Simulation summary

* BAl$_{3}$P$_{4}$ (Amm2, No. 38): DFT-PBEsol electron band mass 0.50 m_0